Computed values

[hybrid DFT (HSE06)] ordered BaZr0.125Ti0.875O3 [I4mm, no. 107], (110) surface, terminated by a half-occupied layer of O, with Ba4Ti4O4 beneath, from the bulk band edges: ionization potential = 5.95 eV
[hybrid DFT (HSE06)] stannite copper zinc silicon sulfide, V_{Zn} (remark: further charges may be stable): transition level above valence band (-1/-2) = 0.64 eV, transition level below conduction band (-1/-2) = 1.90 eV